[DFT-r2SCAN] Sc2Bi in P4/nmm: ħω_p (intraband, unscreened) = 2.82 eV, minimum unscreened plasma energy over polarizations = 1.63 eV, lowest plasmon frequency = 14.19 eV, αs (opaque sample) = 55 %, VLT (10 nm film) = 39 %, spectral extent of optical hyperbolicity = 0.00 eV
[r²SCAN shifted to the HSE06 gap] Mg2Mn3VS8 in C2/m: refractive index at 589 nm nearly parallel to a* = 1.50, n (E ∥ b, λ = 589 nm) = 2.38, principal refractive index at 589 nm (axis inclined 7° to c) = 2.85
[DFT-r2SCAN] CoNi7 in P-6m2: nearest-neighbour bond length d(Co–Ni) = 2.46 Å, shortest Ni–Ni bond length = 2.46 Å
[r²SCAN + SOC] GaTaO4 (gallium tantalate) in I41md: energy separation of the spin-split valence bands = 0.00 meV, spin-orbit-induced spin splitting in the conduction band = 18 meV, coefficient α of the linear-in-k spin splitting in the conduction band = 0.22 eV Å
[r²SCAN+U] Cu2MgV2O8 in C2/m: Cu 3d PDOS per atom integrated over occupied states = 9.2, barycentre of the filled part of the Cu 3d band referenced to the valence band edge Ev = -3.28 eV, V 3d PDOS per atom integrated over occupied states = 2.9, barycentre of the filled part of the V 3d band referenced to the valence band edge Ev = -3.37 eV, O 2p PDOS per atom integrated over occupied states = 4.9, barycentre of the filled part of the O 2p band referenced to the valence band edge Ev = -2.68 eV
[DFT-r2SCAN] MgMn4P2 in Cmmm: ΔHf = -0.34 eV per atom
[DFT-r2SCAN] Zr2GaSn in P21/m: mean Bader effective charge QB of Zr = 1.29 e, mean Bader effective charge QB of Ga = -1.26 e, mean Bader effective charge QB of Sn = -1.33 e
[DFT-r2SCAN] Zr8C2N in C2/m: principal component of the electric field gradient at the carbon site = 1.56 ×10²¹ V/m², asymmetry parameter η of the C EFG tensor = 0.12, principal component of the electric field gradient at the nitrogen site = -0.94 ×10²¹ V/m², asymmetry parameter η of the N EFG tensor = 0.51, unsigned quadrupole coupling constant (QCC) of N = 0.462 MHz, highest N NQR frequency = 0.406 MHz
[r²SCAN+rVV10] Ba3SbAs in P21/c: principal component of the electric field gradient at the antimony site = -3.44 ×10²¹ V/m², asymmetry parameter η of the Sb EFG tensor = 0.64, unsigned quadrupole coupling constant (QCC) of Sb = 45.1 MHz, highest Sb NQR frequency = 12.7 MHz, principal component of the electric field gradient at the arsenic site = 4.91 ×10²¹ V/m², asymmetry parameter η of the As EFG tensor = 0.69
[DFT-r2SCAN] Ba3Pd2Al9 in Immm: stiffness matrix element C44 = 28.8 GPa, stiffness matrix element C55 = 51.5 GPa, stiffness matrix element C66 = 34.9 GPa
[DFT-r2SCAN] Ba3Ga3N5 in C2/c: stiffness matrix element C44 = 38.0 GPa, stiffness matrix element C55 = 33.4 GPa, stiffness matrix element C66 = 12.5 GPa, stiffness matrix element C15 = -2.0 GPa, stiffness matrix element C25 = -2.7 GPa, stiffness matrix element C35 = -6.3 GPa
[r²SCAN+U] YAgNiF6 in P-31c: ⟨V_Bader⟩(Ag) = 20.5 Å³, ⟨V_Bader⟩(Y) = 12.8 Å³, ⟨V_Bader⟩(Ni) = 8.9 Å³, ⟨V_Bader⟩(F) = 15.3 Å³
[r²SCAN+rVV10] Fr2AgSbI6 in Fm-3m: mean Bader effective charge QB of Fr = 0.85 e, mean Bader effective charge QB of Ag = 0.40 e, mean Bader effective charge QB of Sb = 1.01 e, mean Bader effective charge QB of I = -0.52 e
[DFT-r2SCAN] Cr3GaCN in P-3m1: nearest-neighbour bond length d(Cr–C) = 1.98 Å, nearest-neighbour bond length d(Cr–N) = 2.03 Å, nearest-neighbour bond length d(Cr–Ga) = 2.66 Å
[r²SCAN+U] YMnGaO5 in Pbam: stiffness matrix element C11 = 247 GPa, stiffness matrix element C12 = 122 GPa, stiffness matrix element C13 = 124 GPa, stiffness matrix element C22 = 380 GPa, stiffness matrix element C23 = 112 GPa, stiffness matrix element C33 = 387 GPa
[DFT-r2SCAN] SrRuIrSi2 in I-4m2: ⟨V_Bader⟩(Sr) = 17.1 Å³, ⟨V_Bader⟩(Ru) = 19.9 Å³, ⟨V_Bader⟩(Ir) = 23.8 Å³, ⟨V_Bader⟩(Si) = 14.8 Å³